Simulation summary

RbCoBiCl$_6$ (P312), (11$\bar{2}$0) face, 6.7 Å thick film by r²SCAN+rVV10 (remark: doubtful: it includes the strain energy of another functional's geometry) -> surface energy 0.13 J/m²
ZrNb4Mn5 (P4/mmm), (110) surface, 6.5 Å film by GGA-PBEsol -> surface energy 2.71 J/m²
HfIrCoAl (F$\bar{4}$3m), (110) face, 6.5 Å thick film by HISS -> calculated energy band gap 0.00 eV
MgSc3In (Cmcm), (001) surface, 9.3 Å film by PET-OMat-S (machine-learned potential) -> surface energy 1.04 J/m²